First-principles data

With N12, we obtain for monoclinic Mo<sub>2</sub>Ti<sub>4</sub>W<sub>2</sub>Ta (C2/m) a DOS within ~0.2 eV of E<sub>F</sub> of 1.285 states/eV per atom.
With WC, we obtain for monoclinic CdAu<sub>6</sub>Mn (C2/m) a DOS within ~0.2 eV of E<sub>F</sub> of 0.358 states/eV per atom, a spin polarisation near the Fermi level of -21.00 % and a maximum local spin moment of 3.893 μ_B.
With TM, we obtain for TiNi4Al5 (P4/mmm) (+2% biaxial strain in the (001) plane, other dimensions held) a DOS within ~0.2 eV of E<sub>F</sub> of 0.515 states/eV per atom.
With MS2, we obtain for rhombohedral GaRhCr<sub>3</sub>V<sub>3</sub> (R3) (lattice parameters set to V<sub>3</sub>Mo<sub>3</sub>RhGa values) (remark: doubtful) a DOS within ~0.2 eV of E<sub>F</sub> of 0.695 states/eV per atom, a spin polarisation near the Fermi level of -24.66 % and a maximum local spin moment of 2.230 μ_B.
With rSCAN, we obtain for tetragonal Sn<sub>2</sub>Ni<sub>3</sub>Sb (P4/mmm) (remark: doubtful) a DOS within ~0.2 eV of E<sub>F</sub> of 0.399 states/eV per atom.
Calculations on ZrMo2SiC4 (P3m1) (+1% biaxial strain in the (11-20) plane) with DFT (r2SCAN) yield a DOS within ~0.2 eV of E<sub>F</sub> of 0.322 states/eV per atom, an energy relative to the unstrained structure of 2.274 meV per atom and a mean in-plane stress (negative in compression) of 2.718 GPa.
With DFT (LDA), we obtain for Hf2FeIr (P4/mmm) a DOS within ~0.2 eV of E<sub>F</sub> of 0.573 states/eV per atom, a ⟨v<sub>F</sub>⟩ of 5.282 10⁵ m/s, a spin polarisation near the Fermi level of 45.05 % and a maximum local spin moment of 0.933 μ_B.
Calculations on hexagonal V<sub>2</sub>CSb (P6<sub>3</sub>/mmc) (lattice parameters set to Ti<sub>2</sub>CSb values) with AM05 yield a DOS within ~0.2 eV of E<sub>F</sub> of 0.964 states/eV per atom.
Calculations on hexagonal Al<sub>3</sub>NiPt<sub>2</sub>Hf<sub>3</sub> (P-62m) with optB88-vdW yield a DOS within ~0.2 eV of E<sub>F</sub> of 0.299 states/eV per atom.
Calculations on tetragonal Pd<sub>8</sub>W (I4/mmm) ([100]–[001] shear strain: +3.6%) with DFT-PBEsol yield a DOS within ~0.2 eV of E<sub>F</sub> of 0.766 states/eV per atom, an energy relative to the unstrained structure of 6.588 meV per atom and a shearing stress (τ) of 4.062 GPa.
Calculations on cubic CuPdSc<sub>2</sub> (Fm-3m) with hybrid DFT (HSE06) yield a DOS within ~0.2 eV of E<sub>F</sub> of 0.558 states/eV per atom, a ⟨v<sub>F</sub>⟩ of 6.519 10⁵ m/s, a VRH shear modulus G of 39.42 GPa, a Young's modulus (Voigt–Reuss–Hill average) of 104.9 GPa, an elastic modulus C<sub>11</sub> of 152.5 GPa and an elastic modulus C<sub>12</sub> of 78.60 GPa.
With DFT (r2SCAN), we obtain for trigonal Ni<sub>2</sub>Li<sub>7</sub> (P-31m) (lattice parameters set to Li<sub>7</sub>Au<sub>2</sub> values) a DOS within ~0.2 eV of E<sub>F</sub> of 0.620 states/eV per atom.
With WC, we obtain for tetragonal Ag<sub>3</sub>V (I4/mmm) (remark: not the ground state) a DOS within ~0.2 eV of E<sub>F</sub> of 1.204 states/eV per atom, a ⟨v<sub>F</sub>⟩ of 2.041 10⁵ m/s, a spin polarisation near the Fermi level of 55.66 % and a maximum local spin moment of 2.294 μ_B.
With DFT (LDA), we obtain for cubic TlCaO<sub>3</sub> (Pm-3m) a DOS within ~0.2 eV of E<sub>F</sub> of 0.282 states/eV per atom.
With DFT (LDA), we obtain for orthorhombic Al<sub>4</sub>CuIrBa<sub>2</sub> (Amm2) (+2.4% (100) biaxial strain) a DOS within ~0.2 eV of E<sub>F</sub> of 0.585 states/eV per atom.
With hybrid DFT (HSE06), we obtain for trigonal GaZnNi<sub>4</sub>Hf<sub>2</sub> (P-3m1) (uniaxial strain ε = +1.6% along [1-100]) a DOS within ~0.2 eV of E<sub>F</sub> of 0.485 states/eV per atom.